Computed values

compound	space group	system	functional	remark	result
Ga3NAsSb	Imm2	(100) surface, 5.6 Å film	r2SCAN	-	⟨dNN⟩ 2.245 Å; separation of the film's two opposite outermost atomic planes 4.866 Å; minimum interatomic distance 1.930 Å
cupric tungstate (CuWO4)	P21/c, monoclinic	(001)-oriented surface, film 5.3 angstroms in thickness	r2SCAN	not the ground state	surface formation energy 0.40 J m-2
Zr4CoAg	P4/mmm	(110) surface, 4.5 Å film	r2SCAN	-	DOS within ~0.2 eV of EF 0.930 states/eV per atom; spin polarisation near the Fermi level 17.48 %; maximum site-projected spin moment 0.917 μB
BaRa3F8	Pm-3m, cubic	-	HISS	-	compression modulus 57 GPa
In3Al3As4Sb2	P2, monoclinic	Cd(In) defect (next to 2 As and 2 Sb), 1-in-6 replacement	r2SCAN+D4	doubtful	energy of substitution 0.73 eV
Hf2S3Se	-	neutral V(Hf) defect (next to 3 S and 3 Se) in a sheet, 36-atom cell, chemical potentials of the pure elements	r2SCAN	-	formation energy 8.42 eV
TiNi7	P-6m2, hexagonal	neutral Ti(Ni) defect (site 1 of 3), periodic cell with 24 atoms	r2SCAN	-	DOS within ~0.4 eV of EF 0.981 states/eV per atom; spin polarisation near the Fermi level -41.01 %; total magnetization of the cell 4.622 μB; maximum site-projected spin moment 0.775 μB
Ti6PdAu	Pm-3	Pt substituting for Pd, 1 in 4	HSE06	doubtful: it includes the strain energy of another functional's geometry	energy of substitution -1.40 eV
NbRuNiAl (110)	F-43m, cubic	film 8.6 angstroms in thickness	HISS	doubtful: it includes the strain energy of another functional's geometry	surface formation energy 2.13 J m-2
Zr5TiZn6 (010)	Cmmm, orthorhombic	film 20.7 angstroms in thickness	LDA	-	DOS within ~0.2 eV of EF 0.619 states/eV per atom
Ta10Ga6C	P-31m, trigonal	Pb(Ga) defect, 1-in-12 replacement	MACE-MPA-0 (machine-learned potential)	-	energy of substitution 2.42 eV
Ti4Ni3Ag5Al4	P-43m, cubic	-	HSE06	-	DOS within ~0.4 eV of EF 0.334 states/eV per atom; energy of mixing ΔE_mix (reference states: TiAg2Al and TiNi2Al, both in space group Fm-3m) 47.86 meV per atom
TaZn8	I4/mmm	(100) surface, 8.2 Å film	r2SCAN	-	DOS within ~0.2 eV of EF 0.428 states/eV per atom
Mg2B	C2/m, monoclinic	P(B) defect, 1-in-18 replacement	r2SCAN-L	-	DOS within ~0.4 eV of EF 0.294 states/eV per atom
Nb4WGe3 (101)	I4/mcm, tetragonal	film 11.4 angstroms in thickness	r2SCAN	-	DOS within ~0.2 eV of EF 0.468 states/eV per atom
Rb2PtH6 (110)	Fm-3m, cubic	film 11.9 angstroms in thickness	rVV10	-	electron affinity χ 1.81 eV